amorphous phase of In-Ga-Zn-O with 3:2:1 cation stoichiometry, O atom (bonded to 3 In and 1 Ga; 3.53 Å from the defect) at interstitial H (charge +1; as a hydroxyl; nearest metals Ga at 2.4 Å, In at 2.6 Å, Ga at 2.7 Å, Ga at 3.1 Å and Ga at 3.2 Å) by r2SCAN meta-GGA (remark: not checked against measurements; a learned potential made the glass; includes a lasting rearrangement of the glass; without the cell's charged background, about 0.2 eV higher per unit of positive charge; with the core hole its sign may differ) → initial-state contribution to the O 1s binding energy shift from the average over O atoms in the defect-free film 0.36 eV, initial-state chemical shift of the O 1s XPS binding energy from the same atom's defect-free value 0.13 eV
amorphous phase of In-Ga-Zn-O with 1:4:1 cation stoichiometry, O atom (bonded to 1 In, 1 Ga and 1 Zn; 3.33 Å from the defect) at interstitial H (charge -1; as H on metal; nearest metals In at 1.9 Å, Ga at 1.9 Å, Zn at 2.6 Å, Ga at 2.8 Å and Zn at 3.1 Å) by r2SCAN meta-GGA (remark: not checked against measurements; a learned potential made the glass; usually not the lowest form at this charge; includes a lasting rearrangement of the glass; without the cell's charged background, about 0.2 eV higher per unit of positive charge; with the core hole its sign may differ) → initial-state contribution to the O 1s binding energy shift from the average over O atoms in the defect-free film -0.29 eV, initial-state chemical shift of the O 1s XPS binding energy from the same atom's defect-free value 0.05 eV
amorphous In-Ga mixed oxide with a molar In-to-Ga ratio of 2:1, O atom (bonded to 1 In and 2 Ga; 3.86 Å from the defect) at interstitial H (charge -1; as H on metal; nearest metals In at 1.8 Å, In at 1.8 Å, Ga at 3.0 Å, Ga at 3.1 Å and In at 3.3 Å) by r2SCAN meta-GGA (remark: not checked against measurements; a learned potential made the glass; usually not the lowest form at this charge; without the cell's charged background, about 0.2 eV higher per unit of positive charge; with the core hole its sign may differ) → initial-state contribution to the O 1s binding energy shift from the average over O atoms in the defect-free film -0.05 eV, initial-state chemical shift of the O 1s XPS binding energy from the same atom's defect-free value 0.08 eV
amorphous In-Ga-Zn oxide (In:Ga:Zn = 4:1:1), O atom (bonded to 2 In and 1 Ga; 2.72 Å from the defect) at interstitial H (charge -1; as H on metal; nearest metals Zn at 1.6 Å, In at 2.4 Å, Ga at 2.9 Å, In at 3.0 Å and In at 3.0 Å) by r2SCAN meta-GGA (remark: not checked against measurements; a learned potential made the glass; usually not the lowest form at this charge; without the cell's charged background, about 0.2 eV higher per unit of positive charge; with the core hole its sign may differ) → initial-state contribution to the O 1s binding energy shift from the average over O atoms in the defect-free film 0.04 eV, initial-state chemical shift of the O 1s XPS binding energy from the same atom's defect-free value -0.05 eV
amorphous In-Zn oxide (In:Zn = 5:1), O atom (bonded to 4 In; 3.88 Å from the defect) at interstitial H (charge +1; as a hydroxyl; nearest metals Zn at 2.4 Å, In at 2.6 Å, Zn at 2.7 Å, In at 2.7 Å and In at 2.8 Å) by r2SCAN meta-GGA (remark: not checked against measurements; a learned potential made the glass; without the cell's charged background, about 0.2 eV higher per unit of positive charge; with the core hole its sign may differ) → initial-state contribution to the O 1s binding energy shift from the average over O atoms in the defect-free film 0.16 eV, initial-state chemical shift of the O 1s XPS binding energy from the same atom's defect-free value 0.14 eV
amorphous Ga-Zn mixed oxide with a molar Ga-to-Zn ratio of 1:1, O atom (bonded to 1 Ga and 3 Zn; 3.63 Å from the defect) at interstitial H (charge -1; as H on metal; nearest metals Zn at 1.7 Å, Ga at 1.8 Å, Zn at 2.6 Å, Ga at 2.7 Å and Zn at 2.7 Å) by r2SCAN meta-GGA (remark: not checked against measurements; a learned potential made the glass; usually not the lowest form at this charge; without the cell's charged background, about 0.2 eV higher per unit of positive charge; with the core hole its sign may differ) → initial-state contribution to the O 1s binding energy shift from the average over O atoms in the defect-free film 0.23 eV, initial-state chemical shift of the O 1s XPS binding energy from the same atom's defect-free value 0.02 eV
amorphous phase of In-Ga-Zn-O with 2:3:1 cation stoichiometry, O atom (of a hydroxyl; neighbours Ga at 1.91 Å (which has 4 O), In at 2.29 Å (6 O), In at 2.52 Å (4 O); H at 0.997 Å; 1.0 Å from the defect) at interstitial H (charge -1; as a hydroxyl; nearest metals Ga at 2.3 Å, Ga at 2.3 Å, Ga at 2.7 Å, In at 2.8 Å and In at 2.9 Å) by r2SCAN meta-GGA (remark: not checked against measurements; a learned potential made the glass; metals trap two of the electrons, and in HSE06 such forms are almost never as stable as charge +1; without the cell's charged background, about 0.2 eV higher per unit of positive charge; with the core hole its sign may differ) → initial-state contribution to the O 1s binding energy shift from the average over O atoms in the defect-free film 1.48 eV, initial-state chemical shift of the O 1s XPS binding energy from the same atom's defect-free value 1.17 eV
amorphous In-Zn mixed oxide with a molar In-to-Zn ratio of 1:2, O atom (neighbours Zn at 2.00 Å (which has 4 O), Zn at 2.03 Å (5 O), In at 2.13 Å (5 O), In at 2.19 Å (5 O)), defect-free, quenched sample 3 by r2SCAN meta-GGA (remark: not checked against measurements; a learned potential made the glass) → initial-state contribution to the O 1s binding energy shift from the average over O atoms in the defect-free film 0.15 eV
amorphous In-Ga oxide (In:Ga = 1:2), O atom (bonded to 2 In and 1 Ga; to 1 In and 2 Ga without the defect; 1.75 Å from the defect) at an O vacancy (charge +2; the missing O was bonded to 1 In and 2 Ga; nearest metals In at 2.1 Å, Ga at 2.2 Å, Ga at 2.4 Å, Ga at 3.0 Å and Ga at 3.7 Å) by r2SCAN meta-GGA (remark: not checked against measurements; a learned potential made the glass; includes a lasting rearrangement of the glass; without the cell's charged background, about 0.2 eV higher per unit of positive charge; with the core hole its sign may differ) → initial-state contribution to the O 1s binding energy shift from the average over O atoms in the defect-free film -0.14 eV, initial-state chemical shift of the O 1s XPS binding energy from the same atom's defect-free value 0.28 eV
amorphous phase of In-Ga-Zn-O with 2:1:1 cation stoichiometry, O atom (bonded to 3 In and 1 Ga; 2.76 Å from the defect) at an O vacancy (charge +2; the missing O was bonded to 2 In and 1 Ga; nearest metals In at 2.0 Å, In at 2.3 Å, Ga at 2.5 Å, In at 3.1 Å and In at 3.4 Å) by r2SCAN meta-GGA (remark: not checked against measurements; a learned potential made the glass; includes a lasting rearrangement of the glass; without the cell's charged background, about 0.2 eV higher per unit of positive charge; with the core hole its sign may differ) → initial-state contribution to the O 1s binding energy shift from the average over O atoms in the defect-free film 1.26 eV, initial-state chemical shift of the O 1s XPS binding energy from the same atom's defect-free value 0.17 eV
amorphous Ga-Zn mixed oxide with a molar Ga-to-Zn ratio of 2:1, O atom (bonded to 3 Ga; 3.29 Å from the defect) at an O vacancy (charge +2; the missing O was bonded to 2 Ga and 1 Zn; nearest metals Ga at 1.9 Å, Ga at 2.1 Å, Zn at 2.5 Å, Ga at 3.4 Å and Ga at 3.5 Å) by r2SCAN meta-GGA (remark: not checked against measurements; a learned potential made the glass; without the cell's charged background, about 0.2 eV higher per unit of positive charge; with the core hole its sign may differ) → initial-state contribution to the O 1s binding energy shift from the average over O atoms in the defect-free film 0.45 eV, initial-state chemical shift of the O 1s XPS binding energy from the same atom's defect-free value 0.09 eV
amorphous In-Ga mixed oxide with a molar In-to-Ga ratio of 1:5, O atom (neighbours Ga at 1.85 Å (which has 4 O), Ga at 1.88 Å (4 O), Ga at 1.97 Å (4 O); 2.48 Å from the defect) at an O vacancy (charge +2; the missing O was bonded to 4 Ga; nearest metals Ga at 2.1 Å, Ga at 2.3 Å, Ga at 2.4 Å, Ga at 2.7 Å and Ga at 3.1 Å) by r2SCAN meta-GGA (remark: not checked against measurements; a learned potential made the glass; includes a lasting rearrangement of the glass; without the cell's charged background, about 0.2 eV higher per unit of positive charge; with the core hole its sign may differ) → initial-state contribution to the O 1s binding energy shift from the average over O atoms in the defect-free film 0.73 eV, initial-state chemical shift of the O 1s XPS binding energy from the same atom's defect-free value 0.81 eV
amorphous In-Zn oxide (In:Zn = 1:3), O atom (bonded to 3 In and 1 Zn; 3.52 Å from the defect) at interstitial H (charge +1; as a hydroxyl; nearest metals Zn at 2.3 Å, Zn at 2.5 Å, In at 2.6 Å, In at 2.9 Å and Zn at 2.9 Å) by r2SCAN meta-GGA (remark: not checked against measurements; a learned potential made the glass; includes a lasting rearrangement of the glass; without the cell's charged background, about 0.2 eV higher per unit of positive charge; with the core hole its sign may differ) → initial-state contribution to the O 1s binding energy shift from the average over O atoms in the defect-free film 0.14 eV, initial-state chemical shift of the O 1s XPS binding energy from the same atom's defect-free value 0.07 eV
amorphous phase of In-Ga-Zn-O with 1:1:2 cation stoichiometry, O atom (bonded to 1 In, 1 Ga and 2 Zn; 3.49 Å from the defect) at an O vacancy with one H 3.4 Å away (charge -1; as H on metal; the missing O was bonded to 1 Ga and 3 Zn; the metals nearest to the vacant site are Zn at 1.5 Å, Ga at 1.6 Å, Zn at 2.8 Å, Zn at 3.3 Å and Zn at 3.4 Å) by r2SCAN meta-GGA (remark: not checked against measurements; a learned potential made the glass; metals trap two of the electrons, and in HSE06 such forms are almost never as stable as charge +1; without the cell's charged background, about 0.2 eV higher per unit of positive charge; with the core hole its sign may differ) → initial-state contribution to the O 1s binding energy shift from the average over O atoms in the defect-free film 0.41 eV, initial-state chemical shift of the O 1s XPS binding energy from the same atom's defect-free value -0.07 eV
amorphous In-Zn mixed oxide with a molar In-to-Zn ratio of 2:1, O atom (bonded to 1 In and 2 Zn; 2.63 Å from the defect) at interstitial H (charge -1; as a hydroxyl; nearest metals Zn at 2.3 Å, Zn at 2.4 Å, Zn at 2.7 Å, In at 2.7 Å and In at 3.0 Å) by r2SCAN meta-GGA (remark: not checked against measurements; a learned potential made the glass; it may ionize in a larger cell; metals trap two of the electrons, and in HSE06 such forms are almost never as stable as charge +1; without the cell's charged background, about 0.2 eV higher per unit of positive charge; with the core hole its sign may differ) → initial-state contribution to the O 1s binding energy shift from the average over O atoms in the defect-free film -0.33 eV, initial-state chemical shift of the O 1s XPS binding energy from the same atom's defect-free value 0.43 eV
amorphous In-Ga-Zn oxide (In:Ga:Zn = 3:1:1), O atom (bonded to 3 In and 1 Ga; 2.94 Å from the defect) at interstitial H (charge -1; as H on metal; nearest metals Zn at 1.6 Å, In at 1.9 Å, In at 3.0 Å, In at 3.4 Å and In at 3.5 Å) by r2SCAN meta-GGA (remark: not checked against measurements; a learned potential made the glass; usually not the lowest form at this charge; without the cell's charged background, about 0.2 eV higher per unit of positive charge; with the core hole its sign may differ) → initial-state contribution to the O 1s binding energy shift from the average over O atoms in the defect-free film 0.35 eV, initial-state chemical shift of the O 1s XPS binding energy from the same atom's defect-free value 0.10 eV
glassy Ga2O3, O atom (bonded to 3 Ga; 3.68 Å from the defect) at interstitial H (charge -1; as a hydroxyl; nearest metals Ga at 2.5 Å, Ga at 2.6 Å, Ga at 2.9 Å, Ga at 3.2 Å and Ga at 3.2 Å) by r2SCAN meta-GGA (remark: not checked against measurements; a learned potential made the glass; it may ionize in a larger cell; metals trap two of the electrons; without the cell's charged background, about 0.2 eV higher per unit of positive charge; with the core hole its sign may differ) → initial-state contribution to the O 1s binding energy shift from the average over O atoms in the defect-free film -0.21 eV, initial-state chemical shift of the O 1s XPS binding energy from the same atom's defect-free value -0.10 eV